Q: What does PBEsol ΔSCF on r²SCAN+rVV10 geometries give for an N atom (bonded to O, and to Ru of the surface) of intact adsorbed NO on O-precovered Ru(0001) (0.25 ML, hcp sites, 2×2) (0.99 nm⁻² coverage) (remark: not checked against measurements)?
A: The N 1s CLS relative to N coordinated to 3 H in an isolated NH3 molecule, with the pre-adsorption surface work function added is 0.18 eV.

Task: estimate the PBEsol ΔSCF on r²SCAN+rVV10 geometries result for an N atom (bonded to 3 Si of the surface) of reacted NF3 (split into N (on Si) and 3 × F (on Si)) on bare Si(100), with buckled dimers (p(2×2)) (coverage 0.85 per nm²) (remark: not checked against measurements; other products may be lower).
Answer: N 1s binding energy shift relative to N bonded to 3 F in gas-phase NF3 -11.67 eV

Q: What does HSE06 ΔSCF on r²SCAN geometries give for a nearest-neighbor S_O–N_O pair in quartz (O2Si) in P3_221 (charge +1, atom: N with 1 S at 1.74 Å and 2 Si at 1.76 to 1.77 Å, part of the defect) (remark: such values missed their lab check)?
A: The N 1s core-level binding energy shift relative to substitutional N on the O site in charge state -1 is 5.92 eV.

Task: estimate the r²SCAN ΔSCF on r²SCAN+rVV10 geometries result for an N atom (bonded to 2 C and Zr, and to Mo of the surface; one of 3 alike) of intact adsorbed Zr(NMe2)4 on clean (110) surface of molybdenum (0.89 nm⁻² coverage) (remark: not checked against measurements).
Answer: N 1s core-level shift (CLS) referenced to N bonded to 2 C and Zr in a free Zr(NMe2)4 molecule, with the adsorbate-free substrate's work function added 0.44 eV, initial-state part of the N 1s shift (relative to N bonded to 2 C and Zr in gaseous Zr(NMe2)4, after adding the adsorbate-free surface's work function) 2.56 eV and final-state (screening) part of the N 1s shift (relative to N bonded to 2 C and Zr in gaseous Zr(NMe2)4, after adding the adsorbate-free surface's work function) -2.12 eV

Q: What does HSE06 ΔSCF on r²SCAN geometries give for the Ti_Si defect in sinoite (N2OSi2) (charge 0, atom: N with 2 Si at 1.71 Å and 1 Ti at 1.87 Å, 1.9 Å from the defect) (remark: such values missed their lab check)?
A: The N 1s binding energy shift with respect to the pristine bulk is -0.56 eV.

Task: estimate the PBEsol ΔSCF on HSE06 geometries result for an N atom (bonded to 3 Si at 1.72 to 1.79 Å; 5.7 Å into the amorphous Si3N4 from the interface at the Ga face (0001) of GaN) in a stack of Si3N4 on the polar faces of GaN (remark: atoms' shifts narrowly missed their lab check; one small model of the interface; includes this model's interface dipole).
Answer: nitrogen 1s binding energy minus its average over the interior of the GaN 0.30 eV, initial-state component of the nitrogen 1s chemical shift from the mean peak position inside the GaN -0.41 eV and N 1s binding-energy shift due to final-state effects (reference: average line inside the GaN) 0.71 eV

Q: What does r²SCAN ΔSCF give for O on N's site next to a vacancy of N in wurtzite AlN in P63mc (charge -2, atom: N with 4 Al at 1.83 to 1.91 Å, 3.2 Å from the defect) (remark: such values missed their lab check)?
A: The N 1s binding energy shift with respect to the pristine bulk is -1.43 eV, the N 1s initial-state CLS vs. defect-free bulk is -1.28 eV and the final-state contribution to the N 1s core-level shift relative to the perfect crystal is -0.15 eV.

Q: What does r²SCAN ΔSCF on r²SCAN+rVV10 geometries give for an N atom (bonded to 2 C and Si, and to Si of the surface) of intact adsorbed SiH2(NMe2)2 on NiSi(010) (clean surface, Pnma indexing, b = shortest axis) (0.89 nm⁻² coverage) (remark: not checked against measurements; the thin slab distorts; the surface is metastable, as it has a lower form)?
A: The core-level N 1s binding-energy shift (relative to N bonded to 2 C and Si in gaseous SiH2(NMe2)2, after adding the adsorbate-free surface's work function) is 0.69 eV, the initial-state part of the N 1s shift (relative to N bonded to 2 C and Si in gaseous SiH2(NMe2)2, after adding the adsorbate-free surface's work function) is 3.25 eV and the final-state (screening) part of the N 1s shift (relative to N bonded to 2 C and Si in gaseous SiH2(NMe2)2, after adding the adsorbate-free surface's work function) is -2.56 eV.